Calculated properties

Co1 Hf1 Ni1 Si2 [I-4m2] by LDA → electronic DOS g(EF) 0.804 states/eV per atom, maximum atom-resolved spin moment 0.001 Bohr magnetons
Fe1 Mo1 [Pm-3m] by vdW-DF-cx → electronic DOS g(EF) 1.104 states/eV per atom, Fermi velocity averaged over the Fermi surface 3.624 10⁵ m/s, degree of spin polarisation around EF 48.10 %, isotropic shear modulus μ (Hill approximation) 57.79 GPa, modulus of elasticity (Hill average) 160.7 GPa, elastic stiffness c11 275.1 GPa
As2 Ge1 Pb1 [R3m] by rev-vdW-DF2 → electronic DOS g(EF) 0.169 states/eV per atom, Fermi velocity averaged over the Fermi surface 3.840 10⁵ m/s
N1 Zr3 [R-3c], -1.5% equibiaxial strain in (0001) by PBEsol → electronic DOS g(EF) 0.845 states/eV per atom, energy relative to the unstrained structure 6.449 meV/atom, average of the two in-plane principal stresses (tension taken as positive) -3.858 GPa
C1 N1 Ti1 W1 [P-3m1] by PBE → electronic DOS g(EF) 0.709 states/eV per atom
Ge2 Nb1 Si2 Ta1 Ti2 [Pmm2], -1% equibiaxial strain in (010) by PBE → electronic DOS g(EF) 0.484 states/eV per atom, energy relative to the unstrained structure 3.783 meV/atom, average of the two in-plane principal stresses (tension taken as positive) -3.823 GPa
As1 Br1 Mn2 [P3m1] by revPBE → electronic DOS g(EF) 0.346 states/eV per atom, Fermi velocity averaged over the Fermi surface 1.392 10⁵ m/s, maximum atom-resolved spin moment 3.665 Bohr magnetons
Fe3NiN [Pm-3m] by LDA → electronic DOS g(EF) 1.327 states/eV per atom, degree of spin polarisation around EF -48.77 %, maximum atom-resolved spin moment 1.451 Bohr magnetons
CuPt-type Ga2AsSb by PBE → electronic DOS g(EF) 0.015 states/eV per atom
osbornite (titanium(III) nitride), uniaxial strain ∥ [001]: +2%, transverse dimensions constant by PBEsol → electronic DOS g(EF) 0.419 states/eV per atom, Fermi velocity averaged over the Fermi surface 7.169 10⁵ m/s, energy relative to the unstrained structure 7.077 meV/atom, tension-positive uniaxial stress 11.75 GPa
Bi1 Cs2 F6 Hg1 [Fm-3m] by PBEsol → electronic DOS g(EF) 0.350 states/eV per atom
C3 Nb1 W2 [P-3m1], constrained to the Ta2NbC3 lattice by LDA → electronic DOS g(EF) 0.454 states/eV per atom